Computed values

MgZn₂O₃ (I4̄m2, tetragonal), ε_[001] = +4.5%, uniaxial | GGA-PBEsol | CBM effective mass: 0.22 m_e
Ti₃Ta₃Al₂ (R32, rhombohedral) | EAM (force field) | polycrystalline shear modulus in the Voigt-Reuss-Hill approximation: 28.69 GPa | modulus of elasticity (Hill average): 79.87 GPa | single-crystal elastic constant C11: 155.8 GPa | single-crystal elastic constant C12: 89.17 GPa | single-crystal elastic constant C13: 119.3 GPa | single-crystal elastic constant C33: 146.1 GPa
Au₂CuAl (I4̄m2, tetragonal) | EAM (force field) (remark: doubtful: it relaxed to a cell whose proportions differ from the given one's by over 8%) | min. optical phonon freq. at Γ (imag. as negative): 94.75 cm-1
TiSiC₂ (R3m, rhombohedral), ε_[11̄00] = -1%, uniaxial | GGA-PBEsol | mean atomic volume: 12 Å^3/atom
NaTlS2 (R-3m) | r²SCAN | mean atomic volume: 22 Å^3/atom
AuCu3-type ScIn₃ (Pm3̄m, cubic) | GGA-PBE (remark: without LO-TO splitting) | top zone-centre optical mode: 180 cm-1
O3-NaTiO₂ (R3̄m, rhombohedral) | GGA-PBEsol | single-crystal elastic constant C13: 60.38 GPa | single-crystal elastic constant C33: 240.4 GPa | single-crystal elastic constant C44: 71.60 GPa | ν_VRH: 0.232 | longitudinal sound velocity v_l (polycrystalline): 7.823 km/s | polycrystalline transverse sound velocity: 4.624 km/s
V₂MoB₆ (R3̄m, rhombohedral) | PET-OMAD-S (machine-learned potential) | polycrystalline shear modulus in the Voigt-Reuss-Hill approximation: 187.2 GPa | modulus of elasticity (Hill average): 453.7 GPa | highest phonon frequency at q = 0 for the cell used in the calculation: 934.8 cm-1 | ν_VRH: 0.212 | longitudinal sound velocity v_l (polycrystalline): 9.194 km/s | polycrystalline transverse sound velocity: 5.561 km/s
LiMgRhSn (F4̄3m, cubic) | PET-OMAD-S (machine-learned potential) | formation enthalpy: -0.6 eV/atom
GaAlP2 (P3m1) | PET-OMAD-S (machine-learned potential) | mean atomic volume: 20 Å^3/atom
HfSiC₂ (P3m1, trigonal), +1.6% (0001) biaxial strain | GGA-PBEsol | mean atomic volume: 13 Å^3/atom
β-molybdenum diboride, +0.5% (0001) biaxial strain | GGA-PBEsol | intrinsic resistivity at 300 K: 10 uOhm cm; vs lab value: unstrained MoB2 (phase not stated): resistivity 45 μΩ cm (293 K)